DFT results

[transition-state theory on HSE06-D3(BJ)//r2SCAN+rVV10] amorphous SiO2 with 4.1 OH per 100 Å² of surface, reaction MoF6 → MoF5* + F* at a full inhibitor layer of butylphosphonic acid (bound by BuPO3H2 + OH* → PC4H10O3* + H2O; 3.4 per nm²), surface cell area 1.45 nm², p = 10 Pa (remark: not checked against measurements; an unconfirmed saddle; one patch of a glass that a learned potential made; the product can fall back, so it assumes a further step that takes 1 s; the slab has a lower form; with estimated vibrations): log10 of the net turnover frequency in s⁻¹ at 250 °C, neglecting competing reactions = -16.4, log10 of the net turnover frequency in s⁻¹ at 400 °C, neglecting competing reactions = -15.5, log10 of the net turnover frequency in s⁻¹ at 550 °C, neglecting competing reactions = -14.9